crystal, space group, case, theory, remark, result
Li₃CuS₂, No. 72, -, DFT (r2SCAN), -, formation energy -1.17 eV per atom
Li₂Ce₂Bi₃, No. 166, -, DFT-PBE, -, net magnetic moment 0.00 μB per atom
GdRu5Si3B, P4/nmm, -, DFT (r2SCAN), -, largest atomic moment 6.98 μB; magnetisation 0.50 T; size of the spin polarisation at Fermi level 18 %
Sr₂InCl₃F₂, No. 139, -, DFT (r2SCAN), -, volume 24.7 Å³ per atom
TlPb₂Te₄, No. 164, without spin polarization, r²SCAN+rVV10, -, volume 34.0 Å³ per atom
BiMgO2Br, Amm2, -, hybrid DFT (HSE06), -, calculated least direct gap 3.98 eV
ZrTiSi, No. 62, -, DFT (r2SCAN), the magnetic order is undecided, net magnetic moment 0.33 μB per atom
CsTlTa₂O₆, No. 99, -, DFT-PBEsol, -, volume 16.7 Å³ per atom
double perovskite Cs₂CuInBr₆, -, -, DFT (r2SCAN), -, formation energy -1.32 eV per atom
Rh₂Cu₅, No. 166, -, DFT (r2SCAN), -, formation energy 0.04 eV per atom
KFeO₂ (potassium ferrite), No. 33, element: Fe, PBEsol+U+V (U and V by linear response), -, largest moment of an atom by PBEsol+U+V 3.59 μB
Li₅Mn₃F₁₂, No. 1, -, r²SCAN+U, -, formation energy -2.99 eV per atom
NaPF6, Fm-3m, -, DFT (r2SCAN), -, shear modulus 11 GPa; Young's modulus 29 GPa
NaOCN, Pnma, -, DFT-PBE, -, volume 20.3 Å³ per atom
YNb₂Si₂, No. 139, -, DFT (r2SCAN), -, volume 18.8 Å³ per atom
NaMnCrTe₂, No. 115, -, DFT (r2SCAN), -, net magnetic moment 0.00 μB per atom
GdRhSb, No. 62, -, DFT (r2SCAN), -, net magnetic moment 0.00 μB per atom
KAl(SO4)2, P-3, -, r²SCAN+rVV10, -, net magnetic moment 0.00 μB per atom
ScNbGe, Pnma, -, DFT (r2SCAN), -, formation energy -0.64 eV per atom
chalcopyrite-type CuPN₂, -, -, DFT-PBE, -, formation energy -0.10 eV per atom
Rb₂IrO₃, No. 11, -, DFT (r2SCAN), -, calculated band gap 0.81 eV
HoYSc2O6, Amm2, -, optB86b-vdW, -, formation energy -3.75 eV per atom
AgScSe₂, No. 19, -, hybrid DFT (HSE06), -, calculated least direct gap 1.67 eV
GeSiF₈, No. 215, -, rev-vdW-DF2, -, calculated least direct gap 6.09 eV